Simulation summary

Si(100)-(2×1):F with one F on each dimer atom, etch step (*Ge)2SiF2 + F(g) → (*Ge)SiF3 + *Ge• (F• breaking the Si-Ge back bond, from the Si side; once the site has reacted with 1 F2; Ge in place of three of the site's Si neighbours), 1.18 nm² supercell / r2SCAN+rVV10 (remark: its electronic state is in doubt; the saddle covers only a later part of the step) / zero-point vibrational energy correction to the reaction barrier from the path's starting geometry 0.00 eV / zero-point energy correction to the transition-state energy, relative to the separated reactants 0.04 eV